Calculated properties

Y₂Ru₄Ge₂AsP (Amm2) by PBEsol (remark: doubtful: it relaxed to a cell whose proportions differ from the given one's by over 8%) => energy of formation -0.8 eV per atom